crystal & case & theory & remark & result \\
\hline
the aqueous oxidation of the Si-Si bond of SiF3-SiH2CH3 (a cluster model of carbon-doped silicon) by HO2⁻ & 3 further explicit waters, etchant at 1 mol/L, an alternative to the lowest path found, multistep oxidation & r²SCAN-D4/SMD//B3LYP-D4 & this method missed its lab check; rough, as a constrained structure stands in for a saddle & effective activation Gibbs energy at 25 °C (maximum rise above the lowest preceding minimum, reactants included) 57.6 kJ/mol \\
amorphous multicomponent oxide with In, Ga and Zn cations in a mole ratio of 1:1:4 & O atom (neighbours Ga at 1.85 Å (which has 4 O), Zn at 1.93 Å (5 O), Zn at 1.93 Å (4 O)), pristine structure from quench run 5 & r²SCAN ΔSCF & not checked against measurements; a learned potential made the glass & core-electron binding energy shift ΔCEBE of O 1s from the O mean in the defect-free film 0.14 eV \\